DFT results

Formula  Space group  System  Theory  Remark  Result
hexagonal TaB2  -  -  DFT (PBEsol)  -  density of states within about 0.2 eV of the Fermi level 0.327 states/eV per atom; mean Fermi velocity 8.884 10⁵ m/s
Ta6VMo5C2N6  Cm, monoclinic  near pair  rMS-RPBEl  -  density of states within about 0.4 eV of the Fermi level 0.444 states/eV per atom
Mg-Pt-Al compound Mg5Pt6Al  Immm, orthorhombic  -  DFT (r2SCAN)  -  lattice constant a 4.181 Å; lattice constant b 7.000 Å; lattice constant c 12.48 Å
Y6BSe3S2  C2/m  (010) surface, 5.9 Å film  MVS  doubtful  work function 2.45 eV